scalar-relativistic r²SCAN run on two-atom system of uncharged Li and Ag in free space, lowest electronic state identified finished: E(next) − E(lowest) for the electron configurations found at R = 0.1 Å = 0.49 eV, E(next) − E(lowest) for the electron configurations found at R = 0.125 Å = 0.58 eV, E(next) − E(lowest) for the electron configurations found at R = 0.15 Å = 0.57 eV, E(next) − E(lowest) for the electron configurations found at R = 0.2 Å = 0.47 eV, E(next) − E(lowest) for the electron configurations found at R = 0.25 Å = 0.03 eV, E(next) − E(lowest) for the electron configurations found at R = 0.3 Å = 0.53 eV
scalar-relativistic r²SCAN run on an isolated pair of neutral Sr and In atoms, lowest electronic state found finished: E(next) − E(lowest) for the electron configurations found at R = 1.3 Å = 0.28 eV, E(next) − E(lowest) for the electron configurations found at R = 1.4 Å = 0.19 eV, E(next) − E(lowest) for the electron configurations found at R = 1.5 Å = 0.09 eV, E(next) − E(lowest) for the electron configurations found at R = 1.8 Å = 0.21 eV, E(next) − E(lowest) for the electron configurations found at R = 2 Å = 0.47 eV, E(next) − E(lowest) for the electron configurations found at R = 2.2 Å = 0.79 eV
scalar-relativistic r²SCAN run on two-atom system of uncharged Mg and Si in free space, lowest electronic state identified finished: E(next) − E(lowest) for the electron configurations found at R = 0.125 Å = 0.97 eV, E(next) − E(lowest) for the electron configurations found at R = 0.15 Å = 0.13 eV, E(next) − E(lowest) for the electron configurations found at R = 0.2 Å = 0.52 eV, E(next) − E(lowest) for the electron configurations found at R = 0.25 Å = 0.66 eV, E(next) − E(lowest) for the electron configurations found at R = 0.3 Å = 0.86 eV, E(next) − E(lowest) for the electron configurations found at R = 0.35 Å = 0.97 eV
scalar-relativistic r²SCAN run on an isolated pair of neutral Cr and Tc atoms, lowest electronic state found finished: E(next) − E(lowest) for the electron configurations found at R = 0.9 Å = 0.46 eV, E(next) − E(lowest) for the electron configurations found at R = 1 Å = 0.41 eV, E(next) − E(lowest) for the electron configurations found at R = 1.1 Å = 0.25 eV, E(next) − E(lowest) for the electron configurations found at R = 1.2 Å = 0.09 eV, E(next) − E(lowest) for the electron configurations found at R = 1.3 Å = 0.04 eV, E(next) − E(lowest) for the electron configurations found at R = 1.4 Å = 0.01 eV
scalar-relativistic r²SCAN run on two-atom system of uncharged Ga and Nb in free space, lowest electronic state identified finished: E(next) − E(lowest) for the electron configurations found at R = 0.3 Å = 0.58 eV, E(next) − E(lowest) for the electron configurations found at R = 0.35 Å = 0.58 eV, E(next) − E(lowest) for the electron configurations found at R = 0.6 Å = 0.23 eV, E(next) − E(lowest) for the electron configurations found at R = 0.7 Å = 0.02 eV, E(next) − E(lowest) for the electron configurations found at R = 0.8 Å = 0.01 eV, E(next) − E(lowest) for the electron configurations found at R = 0.9 Å = 0.29 eV
scalar-relativistic r²SCAN run on two-atom system of uncharged Zr and Te in free space, lowest electronic state identified finished: E(next) − E(lowest) for the electron configurations found at R = 2.4 Å = 0.11 eV
scalar-relativistic r²SCAN run on two-atom system of uncharged Fe and Au in free space, lowest electronic state identified finished: E(next) − E(lowest) for the electron configurations found at R = 1.2 Å = 0.54 eV, E(next) − E(lowest) for the electron configurations found at R = 1.3 Å = 0.95 eV, E(next) − E(lowest) for the electron configurations found at R = 1.4 Å = 0.41 eV, E(next) − E(lowest) for the electron configurations found at R = 1.5 Å = 0.10 eV, E(next) − E(lowest) for the electron configurations found at R = 1.6 Å = 0.26 eV, E(next) − E(lowest) for the electron configurations found at R = 1.8 Å = 0.77 eV
scalar-relativistic r²SCAN run on two-atom system of uncharged Ru and Ag in free space, lowest electronic state identified finished: E(next) − E(lowest) for the electron configurations found at R = 0.4 Å = 0.47 eV, E(next) − E(lowest) for the electron configurations found at R = 0.45 Å = 0.52 eV, E(next) − E(lowest) for the electron configurations found at R = 0.5 Å = 0.31 eV, E(next) − E(lowest) for the electron configurations found at R = 0.6 Å = 0.43 eV, E(next) − E(lowest) for the electron configurations found at R = 0.7 Å = 0.17 eV, E(next) − E(lowest) for the electron configurations found at R = 0.8 Å = 0.53 eV
scalar-relativistic r²SCAN run on two-atom system of uncharged N and Cr in free space, lowest electronic state identified finished: E(next) − E(lowest) for the electron configurations found at R = 0.6 Å = 0.57 eV, E(next) − E(lowest) for the electron configurations found at R = 0.7 Å = 0.35 eV
scalar-relativistic r²SCAN run on two-atom system of uncharged F and Mo in free space, lowest electronic state identified finished: E(next) − E(lowest) for the electron configurations found at R = 0.2 Å = 0.61 eV, E(next) − E(lowest) for the electron configurations found at R = 0.25 Å = 0.70 eV, E(next) − E(lowest) for the electron configurations found at R = 0.3 Å = 0.59 eV, E(next) − E(lowest) for the electron configurations found at R = 0.35 Å = 0.41 eV, E(next) − E(lowest) for the electron configurations found at R = 0.4 Å = 0.28 eV, E(next) − E(lowest) for the electron configurations found at R = 0.45 Å = 0.23 eV
scalar-relativistic r²SCAN run on two-atom system of uncharged Sb and Pb in free space, lowest electronic state identified finished: E(next) − E(lowest) for the electron configurations found at R = 2.2 Å = 0.62 eV, E(next) − E(lowest) for the electron configurations found at R = 2.4 Å = 0.09 eV
scalar-relativistic r²SCAN run on two-atom system of uncharged W and Tl in free space, lowest electronic state identified finished: E(next) − E(lowest) for the electron configurations found at R = 1.8 Å = 0.33 eV, E(next) − E(lowest) for the electron configurations found at R = 2 Å = 0.37 eV, E(next) − E(lowest) for the electron configurations found at R = 2.2 Å = 0.10 eV, E(next) − E(lowest) for the electron configurations found at R = 2.4 Å = 0.28 eV, E(next) − E(lowest) for the electron configurations found at R = 2.6 Å = 0.55 eV
scalar-relativistic r²SCAN run on two-atom system of uncharged Ar and Xe in free space, lowest electronic state identified finished: E(next) − E(lowest) for the electron configurations found at R = 1.1 Å = 0.57 eV, E(next) − E(lowest) for the electron configurations found at R = 1.2 Å = 0.58 eV, E(next) − E(lowest) for the electron configurations found at R = 1.3 Å = 0.07 eV, E(next) − E(lowest) for the electron configurations found at R = 1.4 Å = 0.70 eV, E(next) − E(lowest) for the electron configurations found at R = 1.5 Å = 0.91 eV, E(next) − E(lowest) for the electron configurations found at R = 1.6 Å = 0.95 eV
scalar-relativistic r²SCAN run on an isolated pair of neutral Cd and Pt atoms, lowest electronic state found finished: E(next) − E(lowest) for the electron configurations found at R = 0.4 Å = 0.07 eV, E(next) − E(lowest) for the electron configurations found at R = 0.45 Å = 0.22 eV, E(next) − E(lowest) for the electron configurations found at R = 0.5 Å = 0.11 eV, E(next) − E(lowest) for the electron configurations found at R = 1 Å = 0.65 eV, E(next) − E(lowest) for the electron configurations found at R = 1.1 Å = 0.45 eV, E(next) − E(lowest) for the electron configurations found at R = 1.2 Å = 0.59 eV
scalar-relativistic r²SCAN run on two-atom system of uncharged Tc and Ir in free space, lowest electronic state identified finished: E(next) − E(lowest) for the electron configurations found at R = 1.4 Å = 0.86 eV, E(next) − E(lowest) for the electron configurations found at R = 1.5 Å = 0.21 eV, E(next) − E(lowest) for the electron configurations found at R = 1.6 Å = 0.21 eV, E(next) − E(lowest) for the electron configurations found at R = 1.8 Å = 0.05 eV, E(next) − E(lowest) for the electron configurations found at R = 2 Å = 0.24 eV
scalar-relativistic r²SCAN run on two-atom system of uncharged Se and Br in free space, lowest electronic state identified finished: E(next) − E(lowest) for the electron configurations found at R = 0.3 Å = 0.80 eV, E(next) − E(lowest) for the electron configurations found at R = 0.4 Å = 0.32 eV, E(next) − E(lowest) for the electron configurations found at R = 0.5 Å = 0.50 eV, E(next) − E(lowest) for the electron configurations found at R = 0.6 Å = 0.63 eV, E(next) − E(lowest) for the electron configurations found at R = 0.7 Å = 0.16 eV, E(next) − E(lowest) for the electron configurations found at R = 0.8 Å = 0.95 eV
scalar-relativistic r²SCAN run on two-atom system of uncharged Na and Fe in free space, lowest electronic state identified finished: E(next) − E(lowest) for the electron configurations found at R = 2.2 Å = 0.07 eV, E(next) − E(lowest) for the electron configurations found at R = 2.4 Å = 0.01 eV
scalar-relativistic r²SCAN run on an isolated pair of neutral F and Sn atoms, lowest electronic state found finished: E(next) − E(lowest) for the electron configurations found at R = 0.9 Å = 0.86 eV, E(next) − E(lowest) for the electron configurations found at R = 1 Å = 0.25 eV
scalar-relativistic r²SCAN run on two-atom system of uncharged Ba and Hg in free space, lowest electronic state identified finished: E(next) − E(lowest) for the electron configurations found at R = 0.4 Å = 0.08 eV, E(next) − E(lowest) for the electron configurations found at R = 0.6 Å = 0.17 eV, E(next) − E(lowest) for the electron configurations found at R = 0.7 Å = 0.56 eV, E(next) − E(lowest) for the electron configurations found at R = 0.8 Å = 0.06 eV, E(next) − E(lowest) for the electron configurations found at R = 0.9 Å = 0.07 eV, E(next) − E(lowest) for the electron configurations found at R = 1 Å = 0.48 eV
scalar-relativistic r²SCAN run on an isolated pair of neutral Cl and Pb atoms, lowest electronic state found finished: E(next) − E(lowest) for the electron configurations found at R = 0.3 Å = 0.23 eV, E(next) − E(lowest) for the electron configurations found at R = 0.35 Å = 0.75 eV, E(next) − E(lowest) for the electron configurations found at R = 0.4 Å = 0.61 eV, E(next) − E(lowest) for the electron configurations found at R = 0.45 Å = 0.40 eV, E(next) − E(lowest) for the electron configurations found at R = 0.5 Å = 0.63 eV, E(next) − E(lowest) for the electron configurations found at R = 0.6 Å = 0.22 eV
scalar-relativistic r²SCAN run on two-atom system of uncharged Rb and Xe in free space, lowest electronic state identified finished: E(next) − E(lowest) for the electron configurations found at R = 1.1 Å = 0.08 eV, E(next) − E(lowest) for the electron configurations found at R = 1.2 Å = 0.88 eV, E(next) − E(lowest) for the electron configurations found at R = 1.3 Å = 0.73 eV, E(next) − E(lowest) for the electron configurations found at R = 1.4 Å = 0.09 eV, E(next) − E(lowest) for the electron configurations found at R = 1.5 Å = 0.13 eV, E(next) − E(lowest) for the electron configurations found at R = 1.6 Å = 0.61 eV
scalar-relativistic r²SCAN run on two-atom system of uncharged P and Mo in free space, lowest electronic state identified finished: E(next) − E(lowest) for the electron configurations found at R = 0.2 Å = 0.26 eV, E(next) − E(lowest) for the electron configurations found at R = 0.25 Å = 0.44 eV, E(next) − E(lowest) for the electron configurations found at R = 0.3 Å = 0.52 eV, E(next) − E(lowest) for the electron configurations found at R = 0.35 Å = 0.49 eV, E(next) − E(lowest) for the electron configurations found at R = 0.4 Å = 0.81 eV, E(next) − E(lowest) for the electron configurations found at R = 0.6 Å = 0.67 eV
scalar-relativistic r²SCAN run on an isolated pair of neutral Ar and Lu atoms, lowest electronic state found finished: E(next) − E(lowest) for the electron configurations found at R = 2.2 Å = 0.06 eV, E(next) − E(lowest) for the electron configurations found at R = 2.6 Å = 0.04 eV, E(next) − E(lowest) for the electron configurations found at R = 2.8 Å = 0.06 eV, E(next) − E(lowest) for the electron configurations found at R = 3 Å = 0.07 eV, E(next) − E(lowest) for the electron configurations found at R = 3.25 Å = 0.06 eV, E(next) − E(lowest) for the electron configurations found at R = 3.5 Å = 0.05 eV
scalar-relativistic r²SCAN run on an isolated pair of neutral C and Al atoms, lowest electronic state found finished: E(next) − E(lowest) for the electron configurations found at R = 0.25 Å = 0.44 eV, E(next) − E(lowest) for the electron configurations found at R = 0.3 Å = 0.28 eV, E(next) − E(lowest) for the electron configurations found at R = 0.35 Å = 0.05 eV, E(next) − E(lowest) for the electron configurations found at R = 0.4 Å = 0.56 eV, E(next) − E(lowest) for the electron configurations found at R = 1.1 Å = 0.98 eV, E(next) − E(lowest) for the electron configurations found at R = 1.2 Å = 0.08 eV